Calculated properties

* Sn5C3 (tin carbide) (space group #215): LDA (remark: without LO-TO splitting) top zone-centre optical mode 499 cm^-1
* Ge3C (space group P-4m2), +3.6% shear strain between [100] and [001]: PET-OMat-S (machine-learned potential) strain energy per atom 4.913 meV per atom, shearing stress 2.519 GPa
* intermetallic AgCuAl2 (space group #123): MACE-MPA-0 (machine-learned potential) bulk elastic modulus 98 GPa
* LaCuSTe (space group #14), (010) biaxial strain, ε = -0.75%: PBE+D3 theoretical energy gap 0.37 eV
* Te2Ta2O9 (space group #43): PBEsol (remark: doubtful) orientationally averaged effective hole mass (harmonic average) 1.418 m_0
* NbZr3O8 (niobium zirconium oxide) (space group #25): r²SCAN+D3(BJ) (remark: doubtful) density of states N(E) averaged over approximately EF ± 0.4 eV 0.294 states/eV per atom
* ordered Hf0.5Zr0.25Ti0.25O2 (space group #3), (001) biaxial strain, ε = +1%: PBEsol average volume per atom 13.4 Å^3/atom
* Cr3RuAs4 (chromium ruthenium arsenide) (space group #10): MACE-MPA-0 (machine-learned potential) E_f -0.17 eV per atom